r²SCAN gives NbNi4Pt (F-43m) a net magnetic moment μ of 0.2 μB per atom.

r²SCAN predicts that GaCrMn2 (P4/mmm) has a net magnetic moment μ of 1.0 μB per atom.

r²SCAN gives VPaLiO5 (C2/c) a net magnetic moment μ of 0.1 μB per atom.

r2SCAN+rVV10 gives MoNbS4 (Pm) a net magnetic moment μ of 0.0 μB per atom.

r2SCAN+U gives IrNiO4 (Cmmm) a net magnetic moment μ of 0.0 μB per atom.

r²SCAN gives IrRhYb2O6 (C2/m) a net magnetic moment μ of 0.2 μB per atom.

r²SCAN predicts that GdRbTe2O8 (C2/c) has a net magnetic moment μ of 0.0 μB per atom.

r²SCAN predicts that CrHgIO6 (P312) has a net magnetic moment μ of 0.0 μB per atom.